Crystal, Space group, Case, Theory, Remark, Result
amorphous HfO2 with 6.7 OH per 100 Å² of surface, -, "benzenethiol adsorbed, cell footprint 1.19 nm², gas pressure set to 10 Pa", transition-state theory on ωB97M-V//r2SCAN+rVV10, not checked against measurements; one patch of a glass that a learned potential made, "log10 of the equilibrium fractional coverage by the intact molecule, ignoring reactions (250 °C) -3.8"
wurtzite GaN, P63mc, "O on N's site next to a vacancy of Ga, charge 0, spin 1, about Cs symmetry, nucleus: Ga with 4 N at 1.93 to 1.94 Å, 1.93 Å from the atom with the most spin, mean of 2 alike", PBEsol on HSE06 geometries, the ground state is unsure, quadrupole coupling eQVzz/h of ⁶⁹Ga 6.06 MHz; net spin on the atom (in its Voronoi cell) 0.002 electrons
P segregated at the Σ9 (114)[1-10] symmetric tilt grain boundary in bcc Mo, -, "replacing molybdenum 1.3 Å from the grain-boundary plane, one solute atom for every 0.84 nm²", r²SCAN, this method missed its lab check, segregation energy from a substitutional site in bulk Mo (negative if bound) -1.27 eV
AlTi2C, P6_3/mmc, "slip by 1/3[11-20] on (0001), interplanar spacing 2.28 Å at the slip plane", LDA on r2SCAN geometries, not checked against measurements, unstable stacking fault energy (relaxed only along the normal) 1473 mJ/m²
amorphous SiO2 with 4.1 OH per nm², -, "N atom (in C11H24N3Zr; bonded to 2 C and Zr; N-C 1.44 Å, N-Zr 2.08 Å) of reacted ZrCp(NMe2)3 (turned into C11H24N3Zr (with H from the slab, on O)), coverage 0.69 per nm²", r2SCAN on r2SCAN+rVV10 geometries, "one small patch, and a learned potential made the glass; the surface is metastable, as it has a lower form; other products may be lower", "Bader charge of N (ground state) -1.28 e; Bader charge of N (with the core hole, counting its charge) -1.21 e; adsorbate's gain of Bader electrons with the core hole (which overstates the charge transfer) 0.07"
Sc(C2H4)I2 adsorbed on Al/Sc-terminated Al3Sc(111), -, -, rev-vdW-DF2, -, shortest bond from adsorbate Sc to surface Al 2.79 Å; shortest bond from adsorbate Sc to surface Sc 3.46 Å; shortest bond from adsorbate C to surface Sc 2.30 Å; shortest bond from adsorbate H to surface Sc 2.25 Å; shortest bond from adsorbate C to surface Al 2.13 Å; shortest bond from adsorbate I to surface Sc 3.01 Å
amorphous InGaZnO4 with a low mass density of 4.75 g cm⁻³, -, "In atom (neighbours O at 2.01, 2.05, 2.10, 2.14 and 2.49 Å; nearest metal Zn at 2.91 Å; 2.79 Å from the defect) at interstitial H (charge 0; as H on metal; nearest metals In at 2.3 Å, In at 2.5 Å, In at 2.6 Å, Ga at 2.7 Å and In at 2.8 Å)", HSE06 on r2SCAN geometries, a learned potential made the glass; the structure isn't a minimum in HSE06; this method's Ga and In couplings were 30 to 70% too small in two measured radicals; the isotropic part lacks core polarization; this form is never the stable one in HSE06, isotropic ¹¹⁵In hyperfine coupling -51.7 MHz; principal ¹¹⁵In hyperfine value (smallest in size) -50.2 MHz; principal ¹¹⁵In hyperfine value (middle in size) -51.8 MHz; principal ¹¹⁵In hyperfine value (largest in size) -53.2 MHz
the gas-phase dissociative electron attachment e⁻ + CF2ClCF2Cl → CF2Cl⁻ + CF2Cl, -, "parent molecule: 1,2-dichlorotetrafluoroethane", PBE0-D3(BJ)//ωB97X-D3(BJ), not checked against measurements, thermochemical threshold energy at 0 K 1.72 eV
initially clean Si(100)-p(2×2) with buckled dimers after adsorption of 8.5 Cl atoms per nm², -, "reaction 1/2 Cl2(g) → Cl(surface), simulation cell with a 1.18 nm² cross-section parallel to the surface", HSE06//r2SCAN+rVV10, "r2SCAN+rVV10 missed its lab check on metals; a rebuilt layer, which a real surface needn't reach", mean reaction energy (from zero up to this coverage) -2.26 eV; mean reaction energy (from 6.8 per nm² up to this coverage) -0.61 eV
Cp/Ir(111), -, 1.03 nm² of surface per periodic cell, rev-vdW-DF2, -, work function (3.9 per nm²) 3.44 eV; mean Bader charge per adsorbate (3.9 per nm²) -0.31 e
the reaction Ru(CH3C(CH)C(CH2)CH3)(CO)3* → Ru(CO)3* + CH3C(CH)C(CH2)CH3* on Ru(10-11), -, -, harmonic transition-state theory on rev-vdW-DF2, this method missed its lab check on barriers, log10 of the forward rate constant in s⁻¹ (200 °C) 9.6; log10 of the forward rate constant in s⁻¹ (300 °C) 9.9; log10 of the forward rate constant in s⁻¹ (400 °C) 10.2
AlN(0001) with Al on-top site coverages θ(OH) = 0.75 and θ(H2O) = 0.25, -, "band of the O-H stretch of hydrogen-bonded OH2 bonded to Al (the 5th highest in wavenumber of 6 such; one mode per cell), cell covering 1.0 square nanometres", r2SCAN+rVV10, not checked against measurements; the slab has an unscreened polarization field; noisy force constants, "infrared intensity (per cell, field normal to the surface) 2.9 km/mol"
perovskite (SrTiO3)_8 containing 7 substitutional Sn at Ti positions, -, "space group P-1, single quasi-random configuration, relaxed stress-free cell", GGA-PBEsol, not checked against measurements, calculated band gap 2.4 eV
gas-phase reaction MoI3 → MoI2 + I, -, -, PBE0-D3(BJ), -, Mo-I distance to the leaving ligand in the reactant 2.580 Å; total Wiberg-Mayer bond order to the leaving ligand 1.04; relaxed force constant of the bond that breaks 184 N/m; Bader charge on the leaving ligand in the reactant -0.38 e; electronic dissociation energy to unrelaxed fragments 283 kJ/mol
adlayer of atomic Si on Ni/Si-terminated NiSi(010) (axes b < a < c), -, 1.16 nm² of surface per periodic cell, rev-vdW-DF2, lies above a mixture of thinner and denser layers in rev-vdW-DF2, work function (10.4 per nm²) 4.62 eV; mean Bader charge per adsorbate (10.4 per nm²) 0.11 e
amorphous In-Ga-Zn oxide (In:Ga:Zn = 1:2:1), -, "Ga atom (neighbours O at 1.86, 1.90 and 1.98 Å; H at 1.55 Å; nearest metal Zn at 2.86 Å; 1.55 Å from the defect) at an O vacancy holding one H (charge -1; as H on metal; the missing O was bonded to 3 Ga; nearest metals In at 1.6 Å, Zn at 1.7 Å, In at 2.6 Å, Ga at 2.7 Å and Zn at 3.9 Å)", LAK on r2SCAN geometries, "such values missed their lab check; a learned potential made the glass; metals trap two of the electrons, and in HSE06 such forms are almost never as stable as charge +1", quadrupole coupling C_Q of ⁷¹Ga -34.2 MHz; field-gradient asymmetry η 0.29
gas-phase reaction FeCl3 → FeCl2 + Cl, -, -, CCSD(T)//PBE0-D3(BJ), a large T1 diagnostic, bond dissociation enthalpy at 298 K 239.4 kJ/mol
surface-bound B2 on silicon-terminated TaSi2(10-12), -, -, rev-vdW-DF2, this method missed its lab check, formation energy (against BH3(g) and H2(g)) -1.63 eV
sublimation 1/2 Al2(NEt2)2(tBu)2Cl2(s) → AlC8ClH19N(g), -, "molecular lattice, sp. gr. P-1, primitive-cell Z = 1, hypothetical packing borrowed from the Ga congener", rev-vdW-DF2, "this method missed its lab check on differences between like compounds; probably too high, as the crystal has no thermal expansion or disorder", sublimation entropy at 298 K and 1 bar 259 J/(mol K)
ferroelectric LiNbO3, R3c, Ta on Nb's site, HSE06, -, "distance from the Ta atom to its nearest neighbour, O (charge +4) 1.82 Å; displacement of the Ta atom from the lattice site (charge +4) 0.23 Å; distance from the Ta atom to its nearest neighbour, O (charge 0) 1.89 Å; displacement of the Ta atom from the lattice site (charge 0) 0.03 Å"
the (001) surface of monoclinic (P21/c) Hf0.5Zr0.5O2, -, "with water at a chemical potential of -1.0 eV from a free molecule's energy at 0 K, lowest termination found", r2SCAN+rVV10, this method missed its lab check, surface energy 1.16 J/m²
(2×1) Ge(100) with one hydrogen atom chemisorbed on each atom of the surface dimers, -, "etch step (*Ge)2(*GeH)GeH + HF(g) + H2O(g) → (*Ge)(*GeH)GeHF + *GeH + H2O(g) (HF breaking the Ge-Ge back bond, with H2O as the proton's relay), computational cell spanning 1.28 nm² in the surface plane", r2SCAN+rVV10, not checked against measurements, "co-adsorption energy of both molecules before reaction (negative if bound) -0.85 eV; reaction energy (from the separated reactants to the separated products) 0.36 eV; reaction energy (from the separated reactants to the adsorbed products, before desorption) -0.11 eV; desorption energy of the gaseous product 0.47 eV"
bare TiO2 anatase (101) surface, -, "Mo atom (in F5Mo; bonded to 5 F, and to O of the surface) of reacted MoF6 (split into F5Mo (on O and Ti) and F (on Ti)), θ = 0.86 nm⁻²", HSE06 ΔSCF on r2SCAN+rVV10 geometries, "its lab check passed, but had no case like this; its calibration, in a metal, may not carry over; other products may be lower; less sure, as electrons probably drifted into a level that the hole pulls down; functionals disagree widely; less sure for a transition metal in a compound", "core-level Mo 3d5/2 binding energy (from the vacuum level of the adsorbate-free surface, calibrated to one measured line) 241.23 eV"
β-Si3N4(0001) with 6.0 surface NH2 and 6.0 surface NH species per square nanometre, -, "reaction N-H* + AlMe2(OiPr) → N-AlMe(OiPr)* + CH4 (first ligand exchange), cell cross-section 1.50 nm² parallel to the surface", ωB97M-V//r2SCAN+rVV10, not checked against measurements, "adsorption energy before reaction (negative if bound) -1.83 eV; reaction energy (from the separated reactants to the separated products) -1.48 eV; reaction energy (from the separated reactants to the separated products, at the best site found) -2.35 eV; reaction energy (from the separated reactants to the adsorbed products, before desorption) -1.69 eV; desorption energy of the gaseous product 0.21 eV"
pseudomorphic Ti/Pd(110), -, -, GGA-PBEsol, the same calculation in r2SCAN+rVV10 missed its lab check on wetting, "energy per atom to add monolayer 1 from the unstrained bulk metal (negative if it wets) -1.18 eV; change in surface energy from the first monolayer, against the bulk metal -1.78 J/m²; binding energy per atom of the first monolayer against free atoms (positive if bound) 7.00 eV; energy per atom to bury the first monolayer under the substrate's top layer -0.83 eV"
bare TiN(100), -, "bis(tert-butylimido)bis(dimethylamido)molybdenum adsorbed on a full inhibitor layer of ethanol (bound by EtOH → C2H5O* + ½ H2; 6.7 per nm²), less one molecule per cell,, 1.78 nm² cell, gas at 10 Pa", transition-state theory on optB88-vdW//r2SCAN+rVV10, not checked against measurements; with estimated vibrations, "log10 of the equilibrium fractional coverage by the intact molecule, ignoring reactions (250 °C) -7.8"
bare Rh(111), -, "reaction F* + BF2* → BF3 (ligand's removal by a reducing agent's fragment; following BF3 → BF2* + F*; the grafted B is bonded to two Rh of the surface), 0.99 nm² cell", rev-vdW-DF2//r2SCAN+rVV10, not checked against measurements; its electronic state is in doubt; r2SCAN+rVV10's magnetism here may be an artefact, "reaction energy (to the separated products) -0.78 eV; reaction energy (to the adsorbed products, before desorption) -0.96 eV; desorption energy of the gaseous product 0.18 eV"
"N–Ar pair (neutral atoms, isolated)", -, "lowest state identified, atoms colliding head-on, vs. initial relative kinetic energy", scalar-relativistic Hartree-Fock, not checked against measurements, distance of closest approach (at 1 eV) 2.249 Å; distance of closest approach (at 3 eV) 1.901 Å; distance of closest approach (at 10 eV) 1.284 Å; distance of closest approach (at 30 eV) 0.990 Å; distance of closest approach (at 100 eV) 0.753 Å; distance of closest approach (at 300 eV) 0.539 Å
epsilon-CoSi, -, C_Si defect, RPBE, not checked against measurements, relaxation volume -2.4 Å³; local moment on the solute 0.0 μB; change in the total moment from the defect 0.0 μB; slope of the formation energy with tensile biaxial strain in the (001) plane 38 meV/%; slope of the formation energy with tensile strain under uniaxial stress along [100] 13 meV/%
amorphous phase of In-Ga-Zn-O with 10:1:1 cation stoichiometry, -, "O atom (bonded to 2 In and 1 Zn at 1.93 to 2.08 Å), sample 1, generated by quenching, no defect introduced", r2SCAN with semicore states, such values missed their lab check; a learned potential made the glass, quadrupole coupling C_Q of ¹⁷O 4.86 MHz
aqueous cleavage of the Ge-Ge bond of GeH2(GeH3)-GeH3 (a cluster model of germanium) by acid hydrolysis with H3O⁺, -, "3 further explicit waters, etchant at 1 mol/L, an alternative to the lowest path found, dissociative path", r2SCAN-D4/SMD//B3LYP-D4, "this method missed its lab check; rough, as a constrained structure stands in for a saddle; ωB97M-V's barriers for Ge and SiGe are far above those from measured etch rates", Gibbs energy barrier at 25 °C (largest rise from the reactants or any minimum reached first) 185.3 kJ/mol
Ni2Si, Pnma, "H_i defect, in equilibrium with H2 at 1 bar, compound phases excluded", PBEsol on rescaled r2SCAN geometries, not checked against measurements, log10 of the solubility in H atoms per host atom (100 °C) -13.4; log10 of the solubility in H atoms per host atom (400 °C) -9.0; log10 of the solubility in H atoms per host atom (800 °C) -6.9